{"compound": "trigonal Sc2N3", "space_group": "P-3m1, trigonal", "method": "r²SCAN", "lowest zone-center optical phonon frequency (negative if imaginary) [cm^-1]": -133.6}
{"compound": "BeZn3S3Se", "space_group": "P3m1", "method": "LDA", "volume per atom [Å3/atom]": 18.0}
{"compound": "tetragonal Sr2RhPt3Si4", "space_group": "P-4m2, tetragonal", "method": "PBEsol", "remark": "without LO-TO splitting", "highest-frequency Γ mode without LO–TO splitting [cm^-1]": 333}
{"compound": "rhombohedral lithium bismuthate (LiBiO3)", "space_group": "R3c, rhombohedral", "method": "MACE-MPA-0 (machine-learned potential)", "lowest zone-center optical phonon frequency (negative if imaginary) [cm^-1]": 114.4}
{"compound": "Cu2Mo2O7", "space_group": "P-1", "method": "HSE06", "B0 [GPa]": 64}
{"compound": "rhombohedral Pb4SnS5", "space_group": "R-3m, rhombohedral", "system": "shear strain of +2.25% between the [11-20] and [1-100] directions", "method": "SOGGA", "E(ε) − E(0) [meV per atom]": 1.416, "shear stress σs [GPa]": 0.809}
{"compound": "Cd4SSe2Te", "space_group": "R3m", "method": "PET-MAD-S 1.6 (machine-learned potential)", "stiffness matrix element C44 [GPa]": 31.27, "isotropic Poisson ratio (VRH)": 0.305, "longitudinal acoustic velocity (polycrystalline average) [km s⁻¹]": 3.854, "isotropic aggregate VS [km s⁻¹]": 2.043, "Debye temperature ΘD from the average sound velocity [K]": 237.5}
{"compound": "InAl2GaSb3As", "space_group": "Pm", "method": "PET-OMat-S (machine-learned potential)", "Debye temperature ΘD from the average sound velocity [K]": 249.7}
{"compound": "rhombohedral K2TaNbO6", "space_group": "R3m, rhombohedral", "method": "PBEsol", "volume per atom [Å3/atom]": 12.7}
{"compound": "orthorhombic Ag2Cu4Al", "space_group": "Imm2, orthorhombic", "method": "PET-OMAD-S (machine-learned potential)", "lowest zone-center optical phonon frequency (negative if imaginary) [cm^-1]": 68.48}
{"compound": "orthorhombic lithium tantalate (LiTaO3)", "space_group": "Pnma, orthorhombic", "system": "at p = 3 GPa", "observed": "LiTaO3 (R3c) at ambient pressure: refractive index 2.18 (at 633 nm, zero field)", "method": "HSE06+BSE", "BSE refractive index at 589 nm": 2.286}
{"compound": "rhombohedral Sc6WO12", "space_group": "R-3, rhombohedral", "system": "at p = 3 GPa", "method": "LAK", "calculated energy gap [eV]": 3.61}
{"compound": "rhombohedral MgZnS2", "space_group": "R3m, rhombohedral", "method": "PBEsol", "remark": "without LO-TO splitting", "highest-frequency Γ mode without LO–TO splitting [cm^-1]": 388}
{"compound": "tetragonal EuAgAl3", "space_group": "I4mm, tetragonal", "method": "PBEsol+SOC", "net magnetization [Bohr magnetons per atom]": 1.36}
{"compound": "β-dimolybdenum nitride", "system": "shear strain of +3.6% between the [110] and [001] directions", "observed": "unstrained Mo2N (phase not stated): band gap 0 eV (a metal, no gap)", "method": "HSE06", "calculated energy gap [eV]": 0.00}
{"compound": "orthorhombic MnFeCo6", "space_group": "Pmmm, orthorhombic", "method": "PBEsol+DMFT", "largest lasting magnetic moment of any d shell in the paramagnetic regime [μB]": 1.185, "largest unscreened (instantaneous) d-shell local moment [μB]": 2.381, "quasiparticle mass enhancement 1/Z": 2.037}
{"compound": "trigonal Ti5Mo", "space_group": "P-3m1, trigonal", "method": "MS0", "ΔEf [eV atom⁻¹]": 0.05}
{"compound": "trigonal HfNbSe3Te", "space_group": "P3m1, trigonal", "method": "rVV10", "lowest zone-center optical phonon frequency (negative if imaginary) [cm^-1]": 23.29}
{"compound": "tetragonal Ni4Pd3", "space_group": "I4/mmm, tetragonal", "method": "PBEsol", "net magnetization [Bohr magnetons per atom]": 0.50}
{"compound": "tetragonal NbRhAu", "space_group": "I4mm, tetragonal", "method": "PBEsol", "ΔEf [eV atom⁻¹]": -0.33}
{"compound": "trigonal Cd3Zn3S2Se4", "space_group": "P3m1, trigonal", "method": "PBEsol", "mass density [g/cm³]": 5.235, "average distance from each atom to its closest neighbor [Å]": 2.461, "cell parameter a [Å]": 4.073, "c-axis lattice parameter [Å]": 20.17, "Cd-site bond length averaged over the 4 nearest neighbours [Å]": 2.551}
{"compound": "trigonal HfPd2O6", "space_group": "P-31m, trigonal", "method": "r²SCAN", "ΔEf [eV atom⁻¹]": -1.59}
{"compound": "CsAlAsH", "space_group": "P3m1", "system": "+0.8% biaxial strain in the (0001) plane", "method": "SCAN", "average electron effective mass [m0]": 0.20}
{"compound": "CoCuAl", "space_group": "Imma", "method": "MACE-MPA-0 (machine-learned potential)", "B0 [GPa]": 153}
{"compound": "tetragonal U2Rh2In", "space_group": "P4/mbm, tetragonal", "method": "PBEsol", "D(E) averaged from about 0.2 eV below to about 0.2 eV above EF [states/eV per atom]": 2.308, "spin polarisation near the Fermi level [%]": 51.22, "largest atomic spin magnetic moment [μB]": 1.218}
{"compound": "AgCdPS4", "space_group": "I-4", "method": "G0W0+BSE", "lowest direct exciton binding energy [eV]": 0.374, "EX (lowest bright state) [eV]": 3.697, "BSE refractive index at 589 nm": 2.424}
{"compound": "orthorhombic CoRhPt4", "space_group": "Cmmm, orthorhombic", "method": "MACE-MPA-0 (machine-learned potential)", "volume per atom [Å3/atom]": 14.8}
{"compound": "tetragonal Cs2ZnGeSe4", "space_group": "P4/nbm, tetragonal", "method": "SevenNet-0 (machine-learned potential)", "volume per atom [Å3/atom]": 32.8}
{"compound": "hexagonal TiFe6Ge4Si2", "space_group": "P6/mmm, hexagonal", "system": "uniaxial strain ε = +1.5% along [1-100]", "method": "HSE06", "calculated energy gap [eV]": 0.00}
{"compound": "tetragonal Co3Pd5", "space_group": "P4/mmm, tetragonal", "system": "biaxially strained by +1.5% in the (001) plane", "method": "PET-OMat-S (machine-learned potential)", "E(ε) − E(0) [meV per atom]": 3.729, "average in-plane stress (tensile positive) [GPa]": 2.792}
{"compound": "zinc-blende SiGe", "method": "r²SCAN", "VRH shear modulus G [GPa]": 64.30, "Hill-averaged Young's modulus [GPa]": 154.0, "stiffness matrix element C11 [GPa]": 149.0, "stiffness matrix element C12 [GPa]": 52.75, "stiffness matrix element C44 [GPa]": 78.07}
{"compound": "CsNaTlBi", "space_group": "R3m", "method": "PET-OMat-S (machine-learned potential)", "volume per atom [Å3/atom]": 44.1}